Task: estimate the optB88-vdW//rev-vdW-DF2 result for Mo(C6H6)2* → Mo(C6H6)* + C6H6* on CO/Mo(321) (CO precoverage = 6.6 nm⁻²) (1.67 nm² cell) (remark: the same calculation in rev-vdW-DF2 missed its lab check on clean surfaces' barriers; a bond is so stretched that an adsorbate may be little more than its pieces; the saddle has no imaginary mode on a rigid slab; a lower path may have been missed).
Answer: forward activation barrier from the adsorbed reactant 0.64 eV

Task: estimate the optB88-vdW//rev-vdW-DF2 result for the reaction CH3OH* → CH3* + OH* on Ru(10-15) precovered with 1.2 dmbd per nm² (1.69 nm² cell, dmbd: 2,3-dimethylbutadiene) (remark: the same calculation in rev-vdW-DF2 missed its lab check on clean surfaces' barriers).
Answer: forward activation barrier from the adsorbed reactant 1.31 eV, reverse activation barrier from the separately adsorbed products 2.75 eV and saddle-point energy with respect to the gaseous reactant 0.32 eV